| Crystal | Space group | Case | Method | Remark | Result |
|---|---|---|---|---|---|
| ilmenite-type ZnTiO₃ | R3̄, #148 | under uniaxial strain of +1.5% in the [0001] direction | rigid-ion Morse (force field) | - | energy relative to the unstrained cell 1.778 meV/atom; uniaxial stress, positive in tension 3.647 GPa |
| La₄Rh₄AgAu | C2/m, #12 | - | r2SCAN meta-GGA | - | bulk modulus 83 GPa |
| ScGaN₂ | Cm, #8 | under uniaxial strain of -1% in the [010] direction | HSE06 hybrid DFT | - | computed smallest direct gap 3.091 eV; energy relative to the unstrained cell 0.802 meV/atom; uniaxial stress, positive in tension -2.085 GPa |
| In3GaBi4 | P-4m2 | - | vdW-DF2 | - | formation energy 0.0 eV/atom |
| TiWC | P31m, #157 | - | DFT (PBEsol) | - | density of states within about 0.2 eV of the Fermi level 0.501 states/eV per atom; shear modulus (Hill average) 139.8 GPa; Young's modulus (Hill average) 358.5 GPa; elastic constant C11 461.7 GPa; elastic constant C12 186.0 GPa; elastic constant C13 179.1 GPa |
| MgZnO₂ | P6₃mc, #186 | - | r2SCAN meta-GGA | - | mean lattice thermal conductivity at 300 K 40.72 W/(m K); lattice thermal conductivity across the c axis at 300 K 47.05 W/(m K); lattice thermal conductivity along the c axis at 300 K 28.05 W/(m K); mean lattice thermal conductivity at 300 K with a single isotope of each element 44.26 W/(m K) |
| CaY₂O₄ | Fd3̄m, #227 | - | r2SCAN meta-GGA | - | volume 16 Å³/atom |
| Mg₂CdHg₄S₇ | R3m, #160 | biaxially strained by +1.5% in the (0001) plane | r2SCAN+D4+SOC | - | energy relative to the unstrained cell 3.418 meV/atom; mean in-plane stress, positive in tension 1.487 GPa |
| La₂AgSi₃ | P6̄m2, #187 | - | PET-OMat-S (machine-learned potential) | without LO-TO splitting | highest zone-center phonon 311 cm-1 |
| RuGa₂ | Fddd, #70 | biaxially strained by +1% in the (100) plane | r2SCAN-L | - | energy relative to the unstrained cell 1.935 meV/atom; mean in-plane stress, positive in tension 3.151 GPa |
| LiCu2SbS4 | I-4 | - | HSE12s | - | volume 20 Å³/atom |
| La₃Cd₂ | I4/mmm, #139 | - | HSEsol | without LO-TO splitting | highest zone-center phonon 103 cm-1 |